DFT results

## V_O with added N near the a-HfO2/a-InGa3Zn2O8 interface, distance from interface 1 into the amorphous InGa3Zn2O8: 0.7 Å
TASK results
remark: one site in one model; shallow levels aren't counted; includes a wider rearrangement of the stack
stable charge with the Fermi level at the VBM of amorphous InGa3Zn2O8: 4 e
stable charge with the Fermi level at the CBM of amorphous InGa3Zn2O8: -1 e

## V_O near the a-Al2O3/a-InGa3Zn2O8 interface, site in the amorphous InGa3Zn2O8 film, 2.6 Å off interface 1, bonds to 1 gallium and 2 zinc
hybrid DFT (HSE06) results
remark: one site in one model; shallow levels aren't counted; includes a wider rearrangement of the stack; a lower structure may be missing
stable charge with the Fermi level at the VBM of amorphous InGa3Zn2O8: 2 e
stable charge with the Fermi level at the CBM of amorphous InGa3Zn2O8: 0.00 e